| Formula | Space group | Case | Method | Remark | Result |
|---|---|---|---|---|---|
| Cu2MgO3 | No. 59 | Al(Mg) defect, 1 in 8 | DFT (LDA) | doubtful: it includes the strain energy of another functional's geometry | substitutional energy -1.22 eV |
| SnSi15 | No. 156 | neutral Va(Si) defect (site 5 of 15), 64-atom cell, Si-rich | TM | doubtful: it includes the strain energy of another functional's geometry | defect formation enthalpy ΔHf 2.67 eV |
| YTiIr2Al | I-4m2 | neutral Y vacancy, 25-atom cell, from the pure elements | rVV10+SOC | - | defect formation enthalpy ΔHf 3.90 eV |
| TaSn2VSe8 | No. 10 | - | r2SCAN+D3(BJ) | - | lattice parameter a 6.642 Å; cell length b 3.630 Å; cell parameter along the c axis 12.06 Å |
| RbAuC2 | P4/mmm | (110) surface, 6.3 Å film | mBEEF | - | conduction band minimum below the vacuum level 2.41 eV |
| BiPbO2F | No. 11 | - | MS-B86bl | - | electron effective mass m* 0.58 m_e |
| MgSc5Se6 | C2/m | (010) surface, 17.2 Å film | DFT-HSE06 | - | calculated bandgap energy 0.00 eV |
| CuIr | No. 129 | - | DFT-r2SCAN | - | lattice parameter a 2.717 Å; cell parameter along the c axis 7.023 Å; density 16.38 g/cc; avg. NN distance rNN 2.566 Å; shortest interatomic contact 2.490 Å |
| AgCuAl3 | I4mm | neutral Cu vacancy, 45-atom cell, from the pure elements | DFT-r2SCAN | - | defect formation enthalpy ΔHf 0.73 eV |
| Zn5S2Te3 | No. 119 | - | DFT-HSE06 | - | calculated Eg^dir 2.060 eV |
| Ir8NbTa3 | No. 1 | - | PBEsol+DMFT | - | maximum dynamically screened moment of a d shell in the paramagnetic state 0.049 Bohr magnetons; largest equal-time local magnetic moment of any d shell 1.689 Bohr magnetons; quasiparticle mass renormalization 1.007 |
| Ta6SbAs8P3 | No. 1 | close pair | OFR2 | - | electronic density of states near the Fermi level (within about 0.4 eV) 0.149 states/eV per atom |
| Na2TeF6 | No. 149 | - | SevenNet-l3i5 (machine-learned potential) | - | G_VRH 12.44 GPa; Hill Young's modulus EH 32.23 GPa; elastic stiffness constant C11 51.75 GPa; elastic stiffness constant C12 25.33 GPa; elastic stiffness constant C13 16.84 GPa; elastic stiffness constant C33 28.97 GPa |
| InCuPd2 | No. 123 | Fe(Cu) defect, 1 in 8 | DFT-r2SCAN | - | electronic density of states near the Fermi level (within about 0.4 eV) 0.300 states/eV per atom; DOS spin polarization near EF -18.94 %; M_tot per cell 3.435 Bohr magnetons; largest local magnetic moment (spin contribution) 3.380 Bohr magnetons |
| BaCu2HfSe4 | I222 | (010) surface, 11.5 Å film | DFT-PBEsol | - | conduction band minimum below the vacuum level 4.07 eV |
| Ge4SSe3 | No. 11 | ultrathin sheet, 2 layers | rVV10 | - | electron effective mass m* 0.19 m_e |
| VCu3S4 | No. 121 | neutral Va(V) defect, 32-atom cell, from the pure elements | vdW-DF2 | doubtful: it includes the strain energy of another functional's geometry | defect formation enthalpy ΔHf 3.93 eV |
| TiScBa2O6 | No. 225 | - | OFR2 | - | total magnetic moment per atom 0.00 μB per atom |
| NiPd3S4 | No. 84 | neutral Va(S) defect, 32-atom cell, from the pure elements | DFT-PBEsol | - | defect formation enthalpy ΔHf 3.11 eV |
| CoMo2Ti3 | No. 123 | (101) surface plane, 11.6 Å film | DFT-r2SCAN | - | WF 3.62 eV |
| Sn2Lu | No. 63 | (001) surface plane, 4.3 Å film | r2SCAN+SOC | - | specific surface energy 0.79 J m⁻² |
| Rh3Fe2Cr | No. 65 | (010) surface plane, 11.2 Å film | DFT-PBEsol | doubtful | specific surface energy 2.99 J m⁻² |
| AlB2AsPSb | No. 8 | - | DFT-PBEsol | - | longitudinal wave speed cL in a polycrystal 6.640 km/s; speed of sound (shear waves, polycrystal) 3.990 km/s; θD from elastic constants 508.0 K; orientationally averaged effective hole mass (harmonic average) 0.275 m_e |
| AuLaSi | No. 187 | - | r2SCAN+D3(BJ) | - | electronic density of states near the Fermi level (within about 0.2 eV) 0.616 states/eV per atom; mean Fermi speed 2.919 10⁵ m/s |
| Ti2Cu4Ag4SeS7 | No. 8 | far pair | r2SCAN+D3(BJ)-ATM+SOC | doubtful: it includes the strain energy of another functional's geometry | energy change ΔE on forming the pair from isolated defects -0.004 eV |
| ZnPd14Sc | No. 123 | - | TM | - | electronic density of states near the Fermi level (within about 0.4 eV) 1.077 states/eV per atom |
| In3Ag2Au3 | No. 12 | neutral Ag(i) defect, 24-atom cell, from the pure elements | DFT-HSE06 | doubtful: it includes the strain energy of another functional's geometry | defect formation enthalpy ΔHf 0.99 eV |
| Ni2TiZrGe2 | No. 160 | La(Zr) defect, 1 in 4 | EV93 | - | calculated maximum bandgap in the neighbourhood of the Fermi energy 0.585 eV; calculated energy separation between the highest filled and lowest empty states 0.000 eV |
| Cd2SeTe | No. 26 | - | DFT-PBEsol | - | calculated bandgap energy 0.49 eV |
| Cr4AgZnS8 | I-4m2 | neutral Ag-on-Cr antisite, 28-atom cell | DFT-PBEsol | - | electronic density of states near the Fermi level (within about 0.4 eV) 0.428 states/eV per atom; DOS spin polarization near EF 58.98 %; M_tot per cell 17.47 Bohr magnetons; largest local magnetic moment (spin contribution) 2.631 Bohr magnetons |
| Na2KAsI6 | No. 146 | neutral K(Na) defect (site 2 of 2), 40-atom cell, from the pure elements | DFT-HSE06 | doubtful: it includes the strain energy of another functional's geometry | defect formation enthalpy ΔHf -0.35 eV |
| ZnLuPO | No. 12 | - | DFT-r2SCAN | - | lattice parameter a 6.629 Å; cell length b 3.827 Å; cell parameter along the c axis 10.21 Å; density 7.546 g/cc; avg. NN distance rNN 2.274 Å; average distance between Lu and its 4 nearest neighbours 2.258 Å |